DFT results

Formula, Symmetry, Method, Mean atoms-in-molecules (AIM) charge on Pd [e], Mean atoms-in-molecules (AIM) charge on Au [e], Mean atoms-in-molecules (AIM) charge on Zn [e]
Pd₅Au₄Zn, #123, DFT-r2SCAN, -0.03, -0.09, 0.52